Computed values

1. bare W(110) slab, reaction MoF6 → MoF6* (between the inhibitors) at a full inhibitor layer of ethanol (bound by EtOH → C2H5O* + ½ H2; 6.7 per nm²), cell footprint 1.48 nm², gas pressure set to 10 Pa: transition-state theory on rev-vdW-DF2//r²SCAN+rVV10 (remark: not checked against measurements; from a constrained structure, not a true saddle; the adsorbed precursor is ionized, so this holds only at about one per cell; the top may be a constrained point on the way into the layer; with estimated vibrations) log10 of the surface reaction rate constant relative to the adsorbed state, k in s⁻¹, T = 400 °C 4.5
2. a-HfO2 with a surface OH coverage of 6.7 per nm², reaction O-H* + HfCpCl3 → O-HfCl3* + CpH (HfCpCl3 = trichloro(cyclopentadienyl)hafnium) at a full inhibitor layer of butanethiol (bound by BuSH + OH* → C4H9S* + H2O; 3.3 per nm²), less one molecule per cell,, cell footprint 1.19 nm², gas pressure set to 10 Pa: transition-state theory on optB88-vdW//r²SCAN+rVV10 (remark: not checked against measurements; one patch of a glass that a learned potential made; with estimated vibrations) log10 of the surface reaction rate constant relative to the adsorbed state, k in s⁻¹, T = 250 °C -0.6